Simulation summary

r2SCAN predicts that Ba$_{2}$TcO$_{4}$ (space group I4/mmm) has a Tc quadrupolar coupling magnitude of 15.8 MHz and a frequency of the uppermost Tc NQR line of 2.64 MHz.
r2SCAN+rVV10 gives YAt2Br (space group C2/m) a Br quadrupolar coupling magnitude of 74.4 MHz and a frequency of the uppermost Br NQR line of 37.5 MHz.